{"formula": "cubic Hf2LaKO6", "sg": "Fm-3m, no. 225", "xc": "LAK", "remark": "doubtful: it includes the strain energy of another functional's geometry", "E_form [eV per atom]": -3.60}
{"formula": "monoclinic TeAsI", "sg": "P21/m, no. 11", "case": "-1.2% biaxial strain in the (100) plane", "xc": "LDA", "direction-averaged hole mass m_h (harmonic mean) [m_0]": 0.673}
{"formula": "B11 AuTi", "sg": "P4/nmm, no. 129", "case": "+3% biaxial strain in the (110) plane", "xc": "HSE06", "calculated band-gap energy [eV]": 0.00}
{"formula": "Fe5Pt4Mn", "sg": "P4/mmm", "xc": "PBEsol", "DOS within ~0.2 eV of E_F [states/eV per atom]": 0.767, "spin polarisation near the Fermi level [%]": 5.35, "G_H [GPa]": 100.3, "E_VRH [GPa]": 258.5, "c11 [GPa]": 411.9, "c12 [GPa]": 81.61}
{"formula": "BaSrTi2Sn4O12", "sg": "I4mm", "case": "+2% biaxial strain in the (001) plane", "xc": "PBEsol", "cell volume per atom [Å^3/atom]": 13.2}
{"formula": "monoclinic SbAs3Te6", "sg": "P21/m, no. 11", "xc": "r2SCAN0", "calculated minimum direct band gap [eV]": 1.529}
{"formula": "tetragonal InAu8", "sg": "I4/mmm, no. 139", "case": "-1.5% uniaxial strain along [110]", "xc": "optPBE-vdW", "remark": "doubtful", "DOS within ~0.2 eV of E_F [states/eV per atom]": 0.323}
{"formula": "trigonal W3TiC2N2", "sg": "P3m1, no. 156", "case": "on the lattice of CrW3C2N2", "xc": "OFR2", "magnetization M [μ_B/atom]": 0.09}